{"formula": "uncovered (110) face of molybdenum", "case": "reacted Si2Cl6 (split into 2 × ClSi (on Mo) and 4 × Cl (on Mo)), adsorbate coverage of 0.89 per nm²", "xc": "r2SCAN on r2SCAN+rVV10 geometries", "remark": "other products may be lower", "work function (WF) of the surface with the adsorbed species [eV]": 4.83}